Calculated properties

Br₆Pb₂Pd [P2₁/c]
functional: r2SCAN+rVV10
average phonon frequency of the Pb atoms: 54 cm^-1
average phonon frequency of the Pd atoms: 147 cm^-1
average phonon frequency of the Br atoms: 104 cm^-1

BaHo₂O₅Pd [P4/mbm]
functional: r2SCAN
average phonon frequency of the Ba atoms: 104 cm^-1
average phonon frequency of the Ho atoms: 136 cm^-1
average phonon frequency of the Pd atoms: 217 cm^-1
average phonon frequency of the O atoms: 388 cm^-1

wolframite-type InNbO₄
functional: r2SCAN
average phonon frequency of the In atoms: 169 cm^-1
average phonon frequency of the Nb atoms: 253 cm^-1
average phonon frequency of the O atoms: 443 cm^-1

5H-AlCaSi
functional: r2SCAN
average phonon frequency of the Ca atoms: 161 cm^-1
average phonon frequency of the Al atoms: 252 cm^-1
average phonon frequency of the Si atoms: 253 cm^-1

rosiaite-type CaO₆Sb₂
functional: r2SCAN
average phonon frequency of the Ca atoms: 200 cm^-1
average phonon frequency of the Sb atoms: 241 cm^-1
average phonon frequency of the O atoms: 471 cm^-1

AgCuHgS₄Si [I4̄]
functional: r2SCAN
average phonon frequency of the Ag atoms: 72 cm^-1
average phonon frequency of the Cu atoms: 111 cm^-1
average phonon frequency of the Hg atoms: 53 cm^-1
average phonon frequency of the Si atoms: 372 cm^-1
average phonon frequency of the S atoms: 264 cm^-1

FeHfRuSn [F4̄3m]
functional: r2SCAN
⟨ωph⟩: 173 cm^-1
Debye characteristic temperature from the first moment of the phonon spectrum: 331 K
largest gap in the phonon spectrum: 0 cm^-1
zero-point energy: 32.1 meV atom⁻¹
gravimetric heat capacity at constant volume (298 K): 0.207 kJ/(kg K)

CoNb₂O₆ [Pbcn]
functional: r2SCAN+U
average phonon frequency of the Co atoms: 196 cm^-1
average phonon frequency of the Nb atoms: 250 cm^-1
average phonon frequency of the O atoms: 443 cm^-1

B₂Na₂S₅ [Pnma]
functional: r2SCAN
average phonon frequency of the Na atoms: 119 cm^-1
average phonon frequency of the B atoms: 649 cm^-1
average phonon frequency of the S atoms: 249 cm^-1

Ba₄IrO₆ [R3̄c]
functional: r2SCAN
average phonon frequency of the Ba atoms: 105 cm^-1
average phonon frequency of the Ir atoms: 171 cm^-1
average phonon frequency of the O atoms: 343 cm^-1

perovskite CrO₃Tm
functional: r2SCAN+U
average phonon frequency of the Tm atoms: 135 cm^-1
average phonon frequency of the Cr atoms: 334 cm^-1
average phonon frequency of the O atoms: 459 cm^-1

BaBi2Nb2O9 [Cmc21]
functional: r2SCAN
average phonon frequency of the Ba atoms: 125 cm^-1
average phonon frequency of the Bi atoms: 98 cm^-1
average phonon frequency of the Nb atoms: 250 cm^-1
average phonon frequency of the O atoms: 393 cm^-1

AlGePSr₂ [P2₁/m]
functional: r2SCAN+rVV10
average phonon frequency of the Sr atoms: 107 cm^-1
average phonon frequency of the Al atoms: 268 cm^-1
average phonon frequency of the Ge atoms: 125 cm^-1
average phonon frequency of the P atoms: 250 cm^-1

K₂O₃Pb [Cmc2₁]
functional: r2SCAN
average phonon frequency of the K atoms: 130 cm^-1
average phonon frequency of the Pb atoms: 125 cm^-1
average phonon frequency of the O atoms: 337 cm^-1

Ca₃Hf₂N₆Zr [C2/m]
functional: r2SCAN
average phonon frequency of the Ca atoms: 250 cm^-1
average phonon frequency of the Hf atoms: 143 cm^-1
average phonon frequency of the Zr atoms: 205 cm^-1
average phonon frequency of the N atoms: 461 cm^-1

CMo₂ [P3̄1m]
functional: r2SCAN
average phonon frequency of the Mo atoms: 184 cm^-1
average phonon frequency of the C atoms: 604 cm^-1

perovskite CuF₃Rb [I4/mcm]
functional: r2SCAN
average phonon frequency of the Rb atoms: 97 cm^-1
average phonon frequency of the Cu atoms: 211 cm^-1
average phonon frequency of the F atoms: 259 cm^-1

Si₄Ti₅ [P4₁2₁2]
functional: r2SCAN
average phonon frequency of the Ti atoms: 245 cm^-1
average phonon frequency of the Si atoms: 326 cm^-1

β-C₂NiO₄
functional: r2SCAN+U
average phonon frequency of the Ni atoms: 209 cm^-1
average phonon frequency of the C atoms: 986 cm^-1
average phonon frequency of the O atoms: 553 cm^-1

O₃VZn [P1̄]
functional: r2SCAN+U
average phonon frequency of the Zn atoms: 172 cm^-1
average phonon frequency of the V atoms: 324 cm^-1
average phonon frequency of the O atoms: 453 cm^-1

antifluorite Li₂Se
functional: r2SCAN
average phonon frequency of the Li atoms: 317 cm^-1
average phonon frequency of the Se atoms: 124 cm^-1

BrHK₂O [P2₁/m]
functional: r2SCAN
average phonon frequency of the K atoms: 119 cm^-1
average phonon frequency of the O atoms: 281 cm^-1
average phonon frequency of the H atoms: 1562 cm^-1
average phonon frequency of the Br atoms: 73 cm^-1

Na₂O₆PtTe [P3̄1c]
functional: r2SCAN
average phonon frequency of the Na atoms: 204 cm^-1
average phonon frequency of the Pt atoms: 202 cm^-1
average phonon frequency of the Te atoms: 249 cm^-1
average phonon frequency of the O atoms: 472 cm^-1

chalcopyrite MgSiAs2 [I-42d]
functional: r2SCAN
average phonon frequency of the Mg atoms: 241 cm^-1
average phonon frequency of the Si atoms: 338 cm^-1
average phonon frequency of the As atoms: 168 cm^-1